{"compound": "Ti4N2AsSb", "space_group": "#187", "system": "selenium-on-nitrogen substitution (Se_N), sublattice concentration 1/8", "method": "PBEsol", "energy of substitution [eV]": 3.2}
{"compound": "Cu2Al3", "space_group": "#164", "system": "niobium-on-aluminum substitution (Nb_Al) (11-fold site), sublattice concentration 1/18", "method": "r2SCAN", "remark": "doubtful", "energy of substitution [eV]": 1.0}
{"compound": "Y6In2N", "space_group": "#225", "system": "germanium-on-indium substitution (Ge_In), sublattice concentration 1/8", "method": "r²SCAN+SOC", "remark": "doubtful", "energy of substitution [eV]": 0.3}
{"compound": "HfNi4Au", "space_group": "F-43m", "system": "Pd substituting for Ni, 1 in 16", "method": "PBEsol", "energy of substitution [eV]": 0.1}